Computed values

- N on O's site in amorphous Ga2O3, at an O site originally bonded to Ga at 1.90 Å, Ga at 1.90 Å, Ga at 1.98 Å: HSE06 (remark: a learned potential made the glass; not checked against measurements, and a related check on crystals missed; a single hole may be bound too weakly; one site in one model) effective Hubbard correlation energy U of the defect 0.62 eV
- amorphous Si3N4 with 4.3×10¹⁴ cm⁻² NH2 and 4.3×10¹⁴ cm⁻² NH, inhibitor layer of pinacolborane (bound by HBpin + H* → BC6H12O2* + H2), lateral cell area: 1.16 nm²: optB88-vdW//r2SCAN+rVV10 (remark: r2SCAN+rVV10 missed its lab check on layers' densities and losses; one patch of a glass that a learned potential made; the slab has a lower form) saturation packing density, limited by available sites or by a loss of over 0.5 eV in energy gain relative to the first molecule 2.6 molecules per nm²
- low-density amorphous structure of InGaZnO4 at 5.53 grams per cubic centimetre, Zn atom (bonded to 4 O; 3.16 Å from the defect) at an O vacancy (charge +2; the missing O was bonded to 1 Ga and 2 Zn; nearest metals Zn at 2.3 Å, Ga at 2.3 Å, Ga at 3.0 Å, Zn at 3.2 Å and Ga at 3.8 Å): r2SCAN (remark: such values missed their lab check; a learned potential made the glass; includes a lasting rearrangement of the glass) electric quadrupole interaction constant C_Q(⁶⁷Zn) 33.9 MHz, quadrupole asymmetry parameter η 0.60
- short-circuited capacitor of tetragonal P4mm BaTiO3(001) with Rh-terminated RhAl(001) electrodes, monodomain ferroelectric of 17 cation planes with TiO2 terminations, CsCl-type RhAl epitaxially strained to it, atomically sharp interfaces, planes counted from the interface with negative bound polarization charge: r2SCAN+rVV10 (remark: not checked against measurements; the electrode is strained by up to 5.7%) out-of-plane polar off-centering of cations relative to anions in cation plane 1 0.08 Å, out-of-plane polar off-centering of cations relative to anions in cation plane 2 0.08 Å, out-of-plane polar off-centering of cations relative to anions in cation plane 3 0.12 Å, out-of-plane polar off-centering of cations relative to anions in cation plane 4 0.09 Å, out-of-plane polar off-centering of cations relative to anions in cation plane 5 0.11 Å, out-of-plane polar off-centering of cations relative to anions in cation plane 6 0.09 Å